Hf₂S (202̄1) surface (P6₃/mmc, no. 194) by r²SCAN+rVV10 => surface energy per unit area 2.14 J m⁻²
grossite (CaAl₄O₇) by r²SCAN => r2SCAN phonon thermal conductivity κph in the direction of best heat conduction at 300 K 12.18 W/m·K
Sc₄Ir₂Pd (R3̄m, no. 166) by r²SCAN => magnetic moment 0.00 Bohr magnetons per atom
AlTiN₂ (R3̄m, no. 166) by r²SCAN => V/N 8.9 A^3/atom
InSbSe (Pnma, no. 62) by rev-vdW-DF2 => magnetic moment 0.00 Bohr magnetons per atom
delta′-Ti₂N (I4₁/amd, no. 141) by r²SCAN => electrical resistivity due to phonon scattering at 300 K in the direction of highest conductivity (r²SCAN plus any spin-orbit coupling correction) 35.32 μΩ cm
ferroelectric LiTaO₃ (R3c, no. 161) by HSE06 => HSE06 BTE lattice thermal conductivity κL in the best-conducting direction at 300 K 7.28 W/m·K
Y₃NbO₇ (C222₁, no. 20) by HSE06 => HSE06 BTE lattice thermal conductivity κL in the best-conducting direction at 300 K 3.07 W/m·K
SrMg₁₄ZnO₁₆ (I4/mmm, no. 139) by r²SCAN => lattice thermal conductivity along the most conductive direction at 300 K (BTE, r2SCAN) 9.79 W/m·K
Ta₃N (213̄0) surface (P6₃22, no. 182) by r²SCAN => surface energy per unit area 2.92 J m⁻²
BaCuGa (P6₃/mmc, no. 194) by r²SCAN => rigidity modulus 7 GPa, elastic modulus 21 GPa
Ba₂V₂O₇ (P1̄, no. 2) by r²SCAN (remark: without LO-TO splitting) => maximum zone-center phonon frequency (no LO-TO splitting) 935 cm⁻¹
Sr₄As₂O (I4/mmm, no. 139) by r²SCANh => static relative permittivity 32.4
GaNb₃N₄ (Pm3̄m, no. 221) by r²SCAN => V/N 10.7 A^3/atom
CuSb (P6₃/mmc, no. 194) by r²SCAN => r2SCAN electron-phonon resistivity at 300 K in the lowest-resistivity direction 12.43 μΩ cm, resistivity ratio of the least conductive to the most conductive direction at the r2SCAN level 1.05, ρph(77 K) from Ziman's formula with r2SCAN 2.62 μΩ cm, temperature coefficient of resistivity (TCR) due to electron-phonon scattering at 300 K, calculated with r2SCAN 0.345 % per K, Drude momentum relaxation time at T = 300 K calculated with r²SCAN 6.4 fs, Drude plasma frequency calculated with r2SCAN 7.71 eV
Sr₄HfO₆ (R3̄c, no. 167) by r²SCAN => magnetic moment 0.00 Bohr magnetons per atom